First-principles data

formula	symmetry	theory	result
InN2Y	#141	PET-OMAD-S (machine-learned potential)	shear modulus (Hill average) 93.83 GPa; Young's modulus (Hill average) 236.6 GPa; elastic constant C11 267.1 GPa; elastic constant C12 82.69 GPa; elastic constant C13 120.8 GPa; elastic constant C33 317.3 GPa
ordered Ga0.4Al0.6As0.6Sb0.4	#44	MACE-MPA-0+D3(BJ) (machine-learned potential)	shear modulus (Hill average) 28.36 GPa; Young's modulus (Hill average) 74.87 GPa; Poisson's ratio (Hill average) 0.320; Vickers hardness (empirical estimate) 4.283 GPa; longitudinal speed of sound in a polycrystal 4.842 km/s; transverse speed of sound in a polycrystal 2.492 km/s
BiCuFSr	#129	PET-MAD-S 1.6 (machine-learned potential)	shear modulus (Hill average) 18.42 GPa; Young's modulus (Hill average) 49.42 GPa; elastic constant C11 71.95 GPa; elastic constant C12 51.26 GPa; elastic constant C13 43.51 GPa; elastic constant C33 56.46 GPa
CuNa5O4	#12	DFT-PBEsol	shear modulus (Hill average) 21.83 GPa; Young's modulus (Hill average) 57.90 GPa; Poisson's ratio (Hill average) 0.326; longitudinal speed of sound in a polycrystal 5.388 km/s; transverse speed of sound in a polycrystal 2.735 km/s
Cu2MgSnTe4	#121	PET-OMAD-S (machine-learned potential)	shear modulus (Hill average) 15.94 GPa; Young's modulus (Hill average) 42.88 GPa; elastic constant C11 58.39 GPa; elastic constant C12 40.48 GPa; elastic constant C13 39.33 GPa; elastic constant C33 60.80 GPa
GeSSe	#14	rVV10	shear modulus (Hill average) 8.03 GPa; Young's modulus (Hill average) 20.92 GPa; highest zone-centre vibration of the computed cell 385.1 cm⁻¹; Poisson's ratio (Hill average) 0.303
ClLaSe	#216	SevenNet-0+D3(BJ) (machine-learned potential)	shear modulus (Hill average) 10.22 GPa; Young's modulus (Hill average) 29.03 GPa; elastic constant C11 103.5 GPa; elastic constant C12 39.54 GPa; elastic constant C44 3.55 GPa; Poisson's ratio (Hill average) 0.420
MoRuTi	#129	SevenNet-l3i5 (machine-learned potential)	shear modulus (Hill average) 45.42 GPa; Young's modulus (Hill average) 127.4 GPa; elastic constant C11 278.9 GPa; elastic constant C12 202.7 GPa; elastic constant C13 195.3 GPa; elastic constant C33 227.0 GPa
Pd2Sc3Zn3	#189	PET-OMAD-S (machine-learned potential)	shear modulus (Hill average) 35.19 GPa; Young's modulus (Hill average) 93.67 GPa; elastic constant C11 138.7 GPa; elastic constant C12 66.63 GPa; elastic constant C13 77.60 GPa; elastic constant C33 111.6 GPa
BaRhSi3	#107	SevenNet-0 (machine-learned potential)	shear modulus (Hill average) 23.66 GPa; Young's modulus (Hill average) 65.29 GPa; elastic constant C11 117.0 GPa; elastic constant C12 72.57 GPa; elastic constant C13 78.11 GPa; elastic constant C33 125.4 GPa
BiCdEuK2Sb	#24	SevenNet-l3i5 (machine-learned potential)	shear modulus (Hill average) 7.81 GPa; Young's modulus (Hill average) 20.35 GPa; Poisson's ratio (Hill average) 0.302; longitudinal speed of sound in a polycrystal 2.358 km/s; transverse speed of sound in a polycrystal 1.256 km/s; elastic Debye temperature 124.7 K
Al2Se5	#87	DFT-PBEsol	shear modulus (Hill average) 23.94 GPa; Young's modulus (Hill average) 55.51 GPa; elastic constant C11 59.23 GPa; elastic constant C12 -5.90 GPa; elastic constant C13 14.10 GPa
ordered CuInTe1.5S0.5	#5	DFT-PBEsol	shear modulus (Hill average) 21.79 GPa; Young's modulus (Hill average) 57.83 GPa; highest zone-centre vibration of the computed cell 291.0 cm⁻¹; energy of mixing from CuInS2 and CuInTe2 in the I-42d structure 17.88 meV/atom; Poisson's ratio (Hill average) 0.327; longitudinal speed of sound in a polycrystal 3.788 km/s
Mn2InAl	P4/mmm	PET-OMat-S (machine-learned potential)	shear modulus (Hill average) 65.20 GPa; Young's modulus (Hill average) 158.6 GPa; elastic constant C11 216.5 GPa; elastic constant C12 37.38 GPa; elastic constant C13 56.47 GPa; elastic constant C33 124.3 GPa
Ir2Si	#225	PET-OMat-S (machine-learned potential)	shear modulus (Hill average) 38.96 GPa; Young's modulus (Hill average) 111.2 GPa; elastic constant C11 409.1 GPa; elastic constant C12 175.5 GPa; elastic constant C44 14.59 GPa; Poisson's ratio (Hill average) 0.427
Mo4Nb3Ta2	#164	DFT-PBEsol	shear modulus (Hill average) 80.69 GPa; Young's modulus (Hill average) 217.0 GPa; elastic constant C11 328.7 GPa; elastic constant C12 181.8 GPa; elastic constant C13 184.3 GPa; elastic constant C33 333.0 GPa